DFT results

## short-circuited Mo(110)/wurtzite Al₀.₆₇Sc₀.₃₃N(0001)/Mo(110) capacitor, 8 cation planes thick, ordered alloy with zigzag chains of the rarer cation, bcc Mo strained to fit the film, abrupt single-domain model, polarized from bottom to top, with one N vacancy in the layer of cation plane 5 from the bottom, one per 83 Å², neutral cell
r²SCAN+rVV10 results
remark: not checked against measurements
uncorrected E_vac relative to N₂ at 0 K: 4.77 eV
number of electrons accepted from the defect by the atoms of the bottom electrode itself, from Bader charge analysis: 0.20
defect-to-top-electrode electron transfer (Bader, electrode atoms only): 0.05